lead bromoiodide (No. 62); r²SCAN+rVV10; total magnetic moment per atom: 0.00 μB per atom
Bi2InSr (No. 129); r²SCAN+rVV10; total magnetic moment per atom: 0.00 μB per atom
copper tantalum sulfide (No. 121); r2SCAN meta-GGA; total magnetic moment per atom: 0.00 μB per atom
CaYO(BO3) (Pnma); r²SCAN+rVV10; total magnetic moment per atom: 0.00 μB per atom
W2Ce2Si2C (No. 12); r2SCAN meta-GGA; total magnetic moment per atom: 0.00 μB per atom
In6Ag7 (No. 166); r2SCAN meta-GGA; total magnetic moment per atom: 0.00 μB per atom
Cu7HoLa8O24 (No. 221); r²SCAN+U (remark: 4f moments left out); total magnetic moment per atom: 0.04 μB per atom
LaO3 (No. 63); HSE06 hybrid DFT (remark: the magnetic order is undecided); total magnetic moment per atom: 0.00 μB per atom
B2 CdEu; r2SCAN meta-GGA; total magnetic moment per atom: 0.00 μB per atom
tetrarooseveltite (bismuth orthoarsenate); r²SCAN+rVV10; total magnetic moment per atom: 0.00 μB per atom
BaGa (R-3m); r2SCAN meta-GGA; total magnetic moment per atom: 0.00 μB per atom
TmRbBr4 (No. 15); r²SCAN+rVV10 (remark: 4f moments left out); total magnetic moment per atom: 0.00 μB per atom
In2Co (No. 70); DFT (PBEsol); total magnetic moment per atom: 0.00 μB per atom
Ca7AuO16 (No. 1); DFT (PBEsol); total magnetic moment per atom: 0.00 μB per atom
Zn7Mg40PbN32 (No. 44); r²SCANh; total magnetic moment per atom: 0.00 μB per atom
ferrous perrhenate (No. 12); r2SCAN meta-GGA (remark: the magnetic order is undecided); total magnetic moment per atom: 0.36 μB per atom
SnGa8Cd15Ag8S32 (No. 1); r²SCANh; total magnetic moment per atom: 0.00 μB per atom
InV2C (No. 194); DFT (PBEsol); total magnetic moment per atom: 0.00 μB per atom
InTi (No. 123); r²SCAN+rVV10; total magnetic moment per atom: 0.00 μB per atom
TlThF5 (P21/c); r2SCAN meta-GGA; total magnetic moment per atom: 0.00 μB per atom
Th4SbTe3 (No. 123); r2SCAN meta-GGA; total magnetic moment per atom: 0.00 μB per atom
perovskite lanthanum scandium oxide; HSE06 hybrid DFT; total magnetic moment per atom: 0.00 μB per atom
Ga4Ti2Lu (No. 139); r2SCAN meta-GGA; total magnetic moment per atom: 0.00 μB per atom
Zn2GeS4 (No. 121); HSE06 hybrid DFT; total magnetic moment per atom: 0.00 μB per atom